Crystal; Case; Theory; Remark; Oxygen-17 quadrupolar coupling C_Q [MHz]
melt-quenched amorphous InGaZnO₄ (quench rate 270 K/ps); "O atom (bonded to 1 In, 1 Ga and 1 Zn; 2.79 Å from the defect) at interstitial H (charge -1; as H on metal; nearest metals Zn at 1.6 Å, In at 2.1 Å, Ga at 2.3 Å, Ga at 2.9 Å and Ga at 3.0 Å)"; HSE06 on r²SCAN geometries; "such values missed their lab check; a learned potential made the glass; usually not the lowest form at this charge"; 3.96